Simulation summary

compound, space group, system, theory, remark, formation energy relative to that of off-center B on Ti's site [eV], "formation energy above that of the most favorable B site, at the Ti-rich extreme where the formation energy of a native defect falls to zero [eV]", "formation energy above that of the most favorable B site, at the Si-rich extreme where the formation energy of a native defect falls to zero [eV]", relative formation energy of B (most stable site = 0) at chemical potentials midway between the two limits [eV]
TiSi2, Fddd, "vacancy–boron defect pair (Va_Ti–B_i), in a hole beside the vacant site, with a the shortest axis and c the longest", DFT-r2SCAN, not checked against measurements, -1.01, 3.77, 0.11, 1.94